Simulation summary

InSbTe3 [No. 160] by rVV10 -> volume 33.3 Å³/atom
Cs2PdClBr3 [No. 38] by SevenNet-0 (machine-learned potential) -> bulk modulus 8 GPa
Zr2AlIn [No. 139] by HISS -> volume 20.5 Å³/atom
Ta2Ni3Rh [R-3m] by r2SCAN-L (remark: doubtful: the average over energy may be far from the value at the Fermi level itself, and can even change the other way) -> density of states within about 0.2 eV of the Fermi level 1.198 states/eV per atom